First-principles data

[DD-PBE0 on HSE06 geometries] zinc-blende GaP (F-43m), Mn on Ga's site, charge 0, spin 2, about C3v symmetry, nucleus: Ga with 4 P at 2.36 to 2.37 Å, 3.86 Å from the atom with the most spin, mean of 3 alike (remark: the isotropic part lacks core polarization): isotropic ⁶⁹Ga hyperfine coupling a = 20.4 MHz, axial ⁶⁹Ga hyperfine coupling b (A∥ = a + 2b) = 0.83 MHz
[PBEsol on HSE06 geometries] beta-Ga2O3, Ge_Ga–Zn_Ga pair, charge +1, spin 1/2, on the Ga site with 4 O at a mean 1.84 Å and the Ga site with 4 O at a mean 1.84 Å, about C1 symmetry, nucleus: Ga with 4 O at 1.81 to 1.91 Å, 1.91 Å from the atom with the most spin (remark: the isotropic part lacks core polarization): isotropic ⁶⁹Ga hyperfine coupling a = -53.4 MHz, axial ⁶⁹Ga hyperfine coupling b (A∥ = a + 2b) = -1.16 MHz
[PBEsol on HSE06 geometries] wurtzite GaN (P63mc), Fe on Ga's site next to interstitial N, charge 0, spin 2, about Cs symmetry, nucleus: Ga with 4 N at 1.86 to 1.92 Å, 3.49 Å from the atom with the most spin (remark: the isotropic part lacks core polarization): isotropic ⁶⁹Ga hyperfine coupling a = -10.9 MHz, axial ⁶⁹Ga hyperfine coupling b (A∥ = a + 2b) = -0.87 MHz
[PBEsol on HSE06 geometries] ordered Hf0.5Zr0.5O2 (Pc), Al_Hf–Ga_Hf pair, polar orthorhombic phase, Hf and Zr in alternate (001) planes, charge -1, spin 1/2, about C1 symmetry, nucleus: Ga with 4 O at 1.90 to 1.96 Å, part of the defect, 2.76 Å from the atom with the most spin (remark: this charge is never the stable one; the isotropic part lacks core polarization): isotropic ⁶⁹Ga hyperfine coupling a = -11.8 MHz, axial ⁶⁹Ga hyperfine coupling b (A∥ = a + 2b) = 0.42 MHz
[HSE06 hybrid DFT] 4H-SiC (P63mc), Ga on Si's site next to a vacancy of C, 4H polytype, charge 0, spin 1/2, on the hexagonal site of Si and the quasi-cubic site of C, about Cs symmetry, nucleus: Ga with 3 C at 1.98 to 2.00 Å, part of the defect, 3.11 Å from the atom with the most spin (remark: rough, as it's sensitive to the k-mesh; the isotropic part lacks core polarization): isotropic ⁶⁹Ga hyperfine coupling a = -55.3 MHz, axial ⁶⁹Ga hyperfine coupling b (A∥ = a + 2b) = -3.36 MHz
[PBEsol on HSE06 geometries] zinc-blende GaAs (F-43m), Be on Ga's site next to a vacancy of As, charge -1, spin 1/2, about Cs symmetry, nucleus: Ga with 3 As at 2.49 Å, with the most spin (remark: this charge is never the stable one; the isotropic part lacks core polarization): isotropic ⁶⁹Ga hyperfine coupling a = 1813 MHz, axial ⁶⁹Ga hyperfine coupling b (A∥ = a + 2b) = 55.0 MHz